First-principles data

When In substituting for Sn in SnS2 [I41/amd] (1 in 8) is calculated with DFT-PBE, the lattice constant a is 7.455 Å, the lattice constant c is 10.59 Å, the mean distance from the doped site to its 6 nearest neighbours is 2.654 Å and the change in volume per atom is 0.338 %. We ran DFT-PBEsol on a (100) film of Ag3Sn (about 7 Å thick, with Au for the outermost Ag) and found that its work function is 4.72 eV. When the I(S) defect in chalcopyrite CuBS₂ (1 out of 16) is calculated with DFT-PBE, the substitution energy is 3.22 eV. We ran DFT (r2SCAN) on zinc-blende SnGe and found that its bulk modulus is 55 GPa. We ran HSE06@PBE on the (010) GaAl₂P₃ surface [Imm2] (17.4 Å thick) and found that its electron affinity is 4.17 eV. We ran DFT-PBEsol on the (11-20) HgSnN₂ surface [P3m1] (5.3 Å thick) and found that its electron affinity is 4.96 eV. When BaMn₂P₂ [I4/mmm] is calculated with PET-OMat-S (machine-learned potential), the volume is 18.6 Å³ per atom. When the (010) surface of ZrTa2C3 [Pmmn] (9.1 Å film) is calculated with rev-vdW-DF2 (remark: doubtful: it includes the strain energy of another functional's geometry), the surface energy is 1.85 J/m². We ran HSE06@PBE on a nanosheet of CdI2-type MgI₂ (3-layer-thick film) and found that its electron affinity is 2.41 eV. When TaNbC₂ [P3m1] is calculated with DFT-PBEsol, the lattice constant a is 3.143 Å and the lattice constant c is 15.38 Å. When the (11-20) Al₃BiAsSb surface [P3m1] (6.4 Å thick) is calculated with hybrid DFT (HSE06), the electron affinity is 4.62 eV. When Zn substituting for Al (9-fold site) in Mn3Ir2Al3 [P-6m2] (16.7% Zn) is calculated with DFT-PBE, the density of states within about 0.4 eV of the Fermi level is 0.525 states/eV per atom, the net spin moment of the cell is 20.52 μB and the largest spin moment on one atom is 3.532 μB. When a sheet of SnGeSSe [Pmc21] (3 layers) is calculated with DFT (LDA) (remark: doubtful), the ionization potential is 5.08 eV. We ran DFT (r2SCAN) on a neutral W vacancy (site 3 of 4) in TiW7 [P2/m] (32-atom cell) and found that its density of states within about 0.4 eV of the Fermi level is 0.616 states/eV per atom. When Br substituting for S (site 2 of 5) in HgMg4S5 [Cm] (1 in 15) is calculated with DFT (r2SCAN) (remark: doubtful: the moment doesn't fit the electron count, so bands are partly filled on this k-mesh), the calculated widest gap near the Fermi level is 1.925 eV and the calculated gap between filled and empty levels is 0.000 eV. We ran DFT-PBE on the neutral Ru(Ta) defect in Ti₂TaNbRu₄ [P4/mmm] (supercell of 32 atoms) and found that its mean outward shift of the defect site's first shell of neighbours is 0.106 Å and its largest shift of a host atom is 0.168 Å. We ran DFT (r2SCAN) on Ba₂ZrPbO₆ [P4/mmm] and found that its volume is 15.3 Å³ per atom. When Ge₂MoCrTe₆ [R3] is calculated with PBE+D3(BJ), the net magnetic moment is 0.52 μB per atom. We ran r²SCAN+rVV10 on a nanosheet of In₃GaSe₃S [Pm] (2-layer-thick film) and found that its cleavage energy is 0.25 J/m². We ran vdW-DF2 on a nanosheet of AlGaTeSe (remark: doubtful: it includes the strain energy of another functional's geometry) and found that its formation energy is -0.50 eV per atom. When the (11-20) LaH₂F surface [P6/mmm] (4.1 Å thick) is calculated with DFT-PBEsol, the electron affinity is 1.75 eV. We ran HSE06@PBE on a nanosheet of Sn₂GeSe₆ [P-31m] (3-layer-thick film) and found that its electron affinity is 5.32 eV. We ran SevenNet-l3i5 (machine-learned potential) on Cu₃Ni₃Se₅S [P3m1] and found that its formation energy is -0.16 eV per atom. We ran DFT-PBEsol on the Se(As) defect in MgCuAs [P4/nmm] (1 out of 8) and found that its density of states within about 0.4 eV of the Fermi level is 0.139 states/eV per atom.